Simulation summary

RhCu8 (I4/mmm, tetragonal), copper-site platinum (PtCu) (next to 10 Cu and 2 Rh), 1 in every 24 substituted by r2SCAN meta-GGA -> substitution energy E_sub -0.35 eV
K2TeBr4I2 (I4/m), Se substituting for Te, 1 in 4 by HSE06 hybrid DFT (remark: doubtful: it includes the strain energy of another functional's geometry) -> substitution energy E_sub 1.35 eV
MgZn3Sn2O8 (C2/m, monoclinic), oxygen-site nitrogen (NO) (next to 1 Mg, 2 Sn and 1 Zn), 1 in every 16 substituted by SevenNet-0+D3(BJ) (machine-learned potential) -> substitution energy E_sub 4.43 eV
infinite-layer SrCuO2 (P4/mmm, tetragonal), strontium-site cadmium (CdSr), 1 in every 8 substituted by r2SCAN meta-GGA (remark: doubtful: it includes the strain energy of another functional's geometry) -> substitution energy E_sub 4.35 eV
ScInAl2N4 (Pmm2, orthorhombic), aluminum-site zinc (ZnAl) (site 1 of 2), 1 in every 8 substituted by DFT-LDA (remark: doubtful: it includes the strain energy of another functional's geometry) -> substitution energy E_sub 3.80 eV
half-Heusler VRuSb, ruthenium-site manganese (Mn_Ru), 1 in every 8 substituted by DFT (PBEsol) -> substitution energy E_sub 0.58 eV
Pb5S2Se2Te (Cm, monoclinic), lead-site tin (SnPb) (next to 3 S and 3 Se), 1 in every 15 substituted by r2SCAN meta-GGA -> substitution energy E_sub 0.58 eV
Cd5ZnS6 (Pm, monoclinic), cadmium-site lithium (LiCd) (site 1 of 5), 1 in every 20 substituted by SevenNet-0 (machine-learned potential) -> substitution energy E_sub -0.39 eV
Nb2MoSi2 (P4/mbm), Cr substituting for Mo, 1 in 6 by DFT (PBEsol) -> substitution energy E_sub 0.50 eV
Mg3V2O8 (Cmce, orthorhombic), magnesium-site chromium (Cr_Mg) (site 1 of 2), 1 in every 6 substituted by HSE06 hybrid DFT -> substitution energy E_sub 2.06 eV
D022 TaPd3 (I4/mmm, tetragonal), palladium-site titanium (TiPd) (site 1 of 2), 1 in every 27 substituted by HSE06 hybrid DFT -> substitution energy E_sub 0.92 eV
MgScNi4 (F-43m, cubic), nickel-site manganese (MnNi), 1 in every 16 substituted by PET-OMat-S (machine-learned potential) -> substitution energy E_sub 0.46 eV
HfSn3S5Se3 (Cm), Br substituting for Se (site 2 of 3), 1 in 6 by PET-OMat-S (machine-learned potential) -> substitution energy E_sub -0.60 eV
HfMoN (P4/nmm, tetragonal), nitrogen-site carbon (CN), 1 in every 8 substituted by HSE06 hybrid DFT -> substitution energy E_sub 1.72 eV
MgPb6S7 (P-1), Sb substituting for S (site 4 of 4), 1 in 14 by DFT (PBEsol) -> substitution energy E_sub 2.45 eV
Mg4PdAg2 (R-3m, rhombohedral), silver-site mercury (HgAg), 1 in every 8 substituted by PET-MAD-S 1.6 (machine-learned potential) -> substitution energy E_sub -0.11 eV
ZrTiSe4 (P2/m), C substituting for Se (next to 1 Ti and 2 Zr), 1 in 16 by DFT-LDA (remark: doubtful: it includes the strain energy of another functional's geometry) -> substitution energy E_sub 3.87 eV
Pd2BiO4 (P-1, triclinic), palladium-site platinum (PtPd) (site 3 of 4), 1 in every 8 substituted by r²SCAN+SOC (remark: doubtful: it includes the strain energy of another functional's geometry) -> substitution energy E_sub 0.16 eV
La5InTe4 (I4/m), Se substituting for Te, 1 in 16 by PET-OMat-S (machine-learned potential) -> substitution energy E_sub -0.62 eV
A15 Nb3Pt, platinum-site molybdenum (MoPt), 1 in every 8 substituted by r²SCAN+SOC -> substitution energy E_sub 1.20 eV
Ti3Ni4 (R-3, rhombohedral), titanium-site rhodium (RhTi), 1 in every 12 substituted by TM (remark: doubtful: it includes the strain energy of another functional's geometry) -> substitution energy E_sub 0.37 eV
Ta5NbN3 (R3), Ti substituting for Ta (site 3 of 3), 1 in 20 by DFT (PBEsol) -> substitution energy E_sub -1.06 eV
Sn3Sb2Se6 (P-31m), Cu substituting for Sn (site 2 of 2), 1 in 9 by DFT (PBEsol) -> substitution energy E_sub 0.89 eV
Pt8Al2Si (P-1, triclinic), platinum-site silver (AgPt) (10-fold site), 1 in every 24 substituted by PET-OMat-S (machine-learned potential) -> substitution energy E_sub 0.39 eV